Ti at the Si position neighboring a N interstitial defect in 4H-carborundum (ground-state configuration in each charge state) was studied in r2SCAN meta-GGA (remark: the spin is unsure; not checked against measurements), where its relaxation volume for q = +1, E_F at the VBM equals 14.0 Å3, its Ω_rel for q = +1 with E_F at the conduction-band minimum equals 14.4 Å3, its change in formation energy per unit tensile biaxial strain in the (001) plane for charge state +1 with the Fermi level at the valence band maximum equals -239 meV/%, its strain sensitivity of the defect formation energy under [100] uniaxial tensile stress, signed minimum over orientations (q = +1, Fermi level at VBM) equals -102 meV/% and its maximum strain derivative of the defect formation energy over orientations, uniaxial tension along [100], charge state +1, Fermi level at the VBM equals -83 meV/%.

Within DD-r2SCAN, Mg on Hf's site next to Y on Hf's site in HfO2 [Pca21] (in its lowest form at each charge) (remark: not checked against measurements) is found to have a relaxation volume for q = -1, E_F at the VBM of 7.4 Å3, an Ω_rel for q = -1 with E_F at the conduction-band minimum of 5.6 Å3, a change in formation energy per unit tensile biaxial strain in the (001) plane for charge state -1 with the Fermi level at the valence band maximum of -54 meV/% and a strain sensitivity of the charged-state formation energy at the VBM, q = -1, uniaxial tensile stress along [100], signed per unit tensile strain of 71 meV/%.

Within r2SCAN meta-GGA, a Rh interstitial defect in corundum (aluminium oxide) (ground-state configuration in each charge state) (remark: not checked against measurements) is found to have a relaxation volume for q = +3, E_F at the VBM of 18.7 Å3, an Ω_rel for q = +3 with E_F at the conduction-band minimum of 42.6 Å3, a change in formation energy per unit tensile biaxial strain in the (001) plane for charge state +3 with the Fermi level at the valence band maximum of -3 meV/% and a strain sensitivity of the charged-state formation energy at the VBM, q = +3, uniaxial tensile stress along [100], signed per unit tensile strain of -1 meV/%.

Ca at the Y position neighboring a missing O atom in bixbyite yttrium(III) oxide (ground-state configuration in each charge state) was studied in DD-r2SCAN (remark: not checked against measurements), where its Ω_rel at q = 0 equals 2.4 Å3.